Simulation summary

Within DFT (r2SCAN), the (100) facet of K₅AuI₄ (I4/mmm, no. 139) (film thickness 9.8 Å) is found to have an EA of 1.96 eV. Within SevenNet-l3i5 (machine-learned potential), Mg4VO5 (I4/m) (remark: not the ground state) is found to have a G_H of 84.83 GPa, a Hill-averaged Young's modulus of 210.9 GPa, an elastic constant C11 of 239.0 GPa, an elastic constant C12 of 80.94 GPa, an elastic constant C13 of 86.83 GPa and an elastic constant C33 of 245.4 GPa.